Computed values

A surface W atom (bonded to H and 10 W, and to C of the adsorbate; level with the adsorbate-free surface's top heavy atom; one of 3 alike) beside reacted Ti(NMe2)4 (split into C8H23N4Ti (on W) and H (on W)) on bare W(110) (coverage 0.88 per nm²) was studied in PBEsol ΔSCF on r2SCAN+rVV10 geometries (remark: its lab check passed, but had no case like this; other products may be lower), where its core-level W 4f7/2 binding energy (from the Fermi level, calibrated to one measured line) equals 31.20 eV and its core-level W 4f7/2 binding-energy shift (relative to the substrate's own line) equals -0.19 eV.
Within PBEsol ΔSCF on r2SCAN+rVV10 geometries, a W atom (bonded to 6 F, and to O of the surface) of intact adsorbed WF6 on bare a-InGaZnO4 surface (at a coverage of 0.86/nm²) (remark: its lab check passed, but had no case like this; one small patch, and a learned potential made the glass; partly dissociated, with a bond stretched by over 18%; its calibration, in a metal, may not carry over; a bond of the surface opens; less sure, as electrons probably drifted into a level that the hole pulls down; functionals disagree widely; less sure for a transition metal in a compound) is found to have a core-level W 4f7/2 binding energy (from the vacuum level of the adsorbate-free surface, calibrated to one measured line) of 42.70 eV.